| compound | system | functional | remark | energy of the passivation reaction with H₂ molecules as the atom reservoir, Fermi level at the mid-gap of monolayer MoS₂, exothermic < 0 [eV] |
|---|---|---|---|---|
| O dangling bond (backed by one Si) with added H near the interface of amorphous SiO2 on monolayer MoS2 | 0.7 Å into the a-SiO₂ from interface 2 | r²SCAN+rVV10 | one site in one model; includes a wider rearrangement of the stack; a lower structure may be missing; the same calculation in HSE06 missed its lab check | -2.30 |